r2SCAN meta-GGA predicts that Cu on Ga's site at the threading edge (a-type) dislocation in GaN [P63mc] (Burgers vector 1/3⟨11-20⟩, line along [0001], glide plane (1-100), core structure: 8 ring, one defect per 10.4 Å of line) has a nearest-neighbour distance of Cu in the bulk, charge state -1 of 1.96 angstrom, a Löwdin partial charge of Cu in the bulk for the -1 charge state of 1.23 e and a local magnetic moment of Cu in the bulk host, charge state -1 (Hirshfeld partitioning) of 0.62 μ_B.